Calculated properties

Calculations on Ta-doped 2H-MoSe2 (P63/mmc) with 2% of Mo sites substituted (3.2×10²⁰ cm⁻³) (layered bulk crystal, periodic neutral dopants, pristine r2SCAN+rVV10 cell, no SOC) with r2SCAN on r2SCAN+rVV10 geometries (remark: the same calculation in HSE06 missed its lab check) yield a calculated band gap change of the undoped host at the same hole concentration in a jellium background of 0.004 eV, a hole effective mass from the plasma frequency (undoped host in jellium, same p) of 0.963 m₀ and an unscreened Drude plasma frequency of the pure host with equivalent jellium-compensated hole doping of 0.680 eV.
Calculations on the reaction 15 Ni2Si(s) + Ni(iPr-dad)2(g) → Ni31Si12(s) + Si3N4(s) + 8 C(s) + 8 CH4(g) (iPr-dad: 1,4-diisopropyl-1,4-diazabutadiene) with r2SCAN+rVV10//rev-vdW-DF2 (remark: this method missed its lab check, putting depositions too far uphill) yield an electronic energy change of the reaction, ΔE of -10.13 eV, a free energy change of the reaction at 200 °C, 1 bar of each gas of -14.93 eV, a free energy change of the reaction at 300 °C, 1 bar of each gas of -15.79 eV and a free energy change of the reaction at 400 °C, 1 bar of each gas of -16.63 eV.
Calculations on the gas-phase dissociative electron attachment e⁻ + CrO2Br → CrOBr⁻ + O with B2GP-PLYP-D3(BJ)//ωB97X-D3(BJ) (remark: not checked against measurements; spin-contaminated) yield a thermochemical threshold at 0 K of 3.46 eV.
Calculations on Nb on C's site in 4H-SiC (space group P63mc) (4H polytype, quasi-cubic (k) C site, charge +2, 1 unpaired electron, Nb relaxed off the site, no free-carrier scattering, 1e20 defects/cm³, averaged over directions) with PBEsol (partly with r2SCAN force constants) + T-matrix and Boltzmann transport (remark: the same calculation in r2SCAN missed its lab check on dopants that give free carriers; leaves out scattering by the defect's spin or reorientation; from a small supercell, whose images affect the defect strongly) yield a κ_lat at 300 K with the defects modeled as pure mass disorder of 167 W/m·K.
Calculations on a Ga atom (bonded to 5 O at 1.88 to 2.08 Å) in amorphous In-Ga-Zn oxide (In:Ga:Zn = 1:2:1) (defect-free, quenched sample 4) with r2SCAN with semicore states (remark: such values missed their lab check; a learned potential made the glass) yield a ⁷¹Ga NMR quadrupolar coupling parameter C_Q of 12.1 MHz.
Calculations on Nb_Ga in ZB GaAs with DD-RSH-CAM yield a ZPL position for electron capture by a center of charge +1 of 1.30 eV, a relaxation energy E_rel (electron capture, initial charge +1) of 0.13 eV, a mean phonon energy Eph for capture of an electron by the +1 charge state of 26 meV, a lower bound on the Huang–Rhys factor S for electron capture in charge state +1 of 4.9, a classical energy barrier to non-radiative electron capture by the defect in charge state +1 of 2.62 eV and a luminescence band maximum for radiative capture of an electron by the defect with charge +1 of 1.17 eV.
Calculations on nitrogen replacing one titanium atom 1.0 Å below the silicon-terminated (021) face of C49-TiSi2 (axes a < c < b, N relaxes off the site) with rev-vdW-DF2 (remark: the real surface would probably be partly covered by its own adatoms; metastable, as a structure with a displaced host atom lies lower) yield a Δz of N from the topmost clean-surface atoms (positive outward) of 0.26 Å, an off-site displacement of N of 2.26 Å, a N–Si NN distance of 1.73 Å, a N–Ti NN distance of 2.04 Å, an atoms-in-molecules (AIM) charge of nitrogen of -1.98 e and a maximum host-atom displacement of 0.40 Å.
With DFT-r2SCAN, we obtain for an O atom (neighbours Ga at 1.84 Å (which has 4 O), Ga at 1.87 Å (3 O), Zn at 2.00 Å (4 O); 2.95 Å from the defect) at an O vacancy (charge +1; the missing O was bonded to 2 Ga and 2 Zn; nearest metals Zn at 1.4 Å, Ga at 1.8 Å, Zn at 2.3 Å, Ga at 2.3 Å and Ga at 3.4 Å) in In-Ga-Zn oxide (amorphous, 1:3:2 metal atomic ratio) (remark: not checked against measurements; a learned potential made the glass; this form is never the stable one in HSE06) a ¹⁷O isotropic hyperfine coupling constant of -47.0 MHz, a smallest-magnitude principal value of the ¹⁷O hyperfine tensor of -36.5 MHz, a ¹⁷O HFC tensor principal value of intermediate magnitude of -36.8 MHz and a ¹⁷O hyperfine principal value (largest in magnitude) of -67.7 MHz.
Calculations on Br interstitial migration in CuAl2 (space group I4/mcm, no. 140) with PBEsol on rescaled r2SCAN geometries (remark: not checked against measurements; the small cell strains the interstitial, raising its energy; the small cell strains the saddle, raising its energy; the whole cell distorts at a saddle, so it may depend much on the cell's size; one hop wasn't confirmed by a DFT saddle, so a barrier may be higher) yield a classical migration barrier in the [001] direction (no zero-point correction) of 0.96 eV and an Em along [001] (incl. r2SCAN ZPE) of 0.94 eV.
With r2SCAN+rVV10, we obtain for a surface Al atom (bonded to 6 Ni and 4 Al, and to N of the adsorbate; 0.1 Å above the adsorbate-free surface's top heavy atom) beside intact adsorbed NH2 on bare NiAl (110) substrate (coverage 1.08 × 10¹⁴ cm⁻²) a smallest bond length d(Al–Ni) of 2.44 Å, a longest Al–Ni bond length of 2.65 Å, a min. Al-Al bond distance of 2.85 Å, a d_max(Al–Al) of 3.01 Å and a length of the Al-N bond to the adsorbed species of 1.91 Å.
With ωB97M-V//ωB97X-D3(BJ), we obtain for the gas-phase dissociation SiF3(OCH2CF3)⁻ → SiF2(OCH2CF3) + F⁻ (remark: not checked against measurements; the ion is at best metastable) a 0 K dissociation energy of 3.44 eV.
Calculations on dissociation of adsorbed CHNH into HCN* and H* on Si-terminated t-MoSi2(112) (tetragonal) with harmonic transition-state theory on r2SCAN+rVV10//rev-vdW-DF2 (remark: the same calculation in rev-vdW-DF2 missed its lab check on barriers) yield a log₁₀ of the forward rate constant kf (s⁻¹) at 200 °C of 3.2, a log₁₀ of the forward rate constant kf (s⁻¹) at 300 °C of 5.0 and a log₁₀ of the forward rate constant kf (s⁻¹) at 400 °C of 6.2.
With DFT-PBEsol, we obtain for Si-doped monoclinic HfO2 (P21/c) with 3.12% of cation sites doped and uncompensated O vacancies on 1.56% of O sites (stress-free, Hf31SiO63 SQS supercell, one configuration) (remark: not checked against measurements) a shortest pseudocubic lattice parameter of 5.111 Å, an intermediate pseudocubic lattice constant of 5.157 Å and a long-axis lattice parameter of the pseudocubic cell of 5.290 Å.
Calculations on the surface reaction Pt(CH3)2(ads) + H(ads) → Pt(CH3)(ads) + CH4(ads) on Pt(111) with rev-vdW-DF2 yield a breaking Pt-C bond distance at the TS of 2.22 Å, a C-H bond length in the transition state (forming bond) of 1.49 Å, a magnitude of the imaginary vibrational wavenumber at the saddle point, slab kept rigid of 1005 cm-1, a net Bader charge on the adsorbate in the activated complex of 0.26 e and a ΔZPE‡ (forward) of 0.00 eV.
With HSE06 ΔSCF on r2SCAN geometries, we obtain for a random atom in non-crystalline InGaZnO4 formed by cooling at 3 kelvin per picosecond (defects: none) (remark: not checked against measurements; a learned potential made the glass) a mean shift in O 1s core-electron binding energy (ΔCEBE) across 56 sites, measured from the oxygen average in the defect-free film of 0.04 eV, an Eb(O 1s, lowest of 56 sites) − Eb(O 1s, defect-free film mean) of -0.84 eV, a highest of 56 site-resolved oxygen 1s binding-energy shifts, with the oxygen mean in the defect-free film taken as zero of 0.99 eV, a 1σ spread of the O 1s core-level binding-energy shift over 56 sites of 0.44 eV, an O 1s XPS binding energy shift from the oxygen average of the defect-free film, mean of the 7 sites coordinated to 2 Ga and 1 Zn of 0.29 eV and an O 1s XPS binding energy shift from the oxygen average of the defect-free film, mean of the 3 sites coordinated to 1 Ga and 2 Zn of -0.33 eV.
With r2SCAN on r2SCAN+rVV10 geometries, we obtain for a surface Rh atom (bonded to 9 Rh, and to Cl of the adsorbate; level with the adsorbate-free surface's top heavy atom; one of 3 alike) beside reacted SiCl2 (split into ClSi (on Rh) and Cl (on Rh)) on bare Rh(111) (coverage 1.01 per nm²) (remark: other products may be lower) an initial-state Bader charge of Rh (no core hole) of 0.07 e, a Bader charge on core-ionised Rh, counting the hole's positive charge of -0.06 e and a spread of the Rh 3d5/2 initial-state shifts across like atoms (highest minus lowest) of 0.07 eV.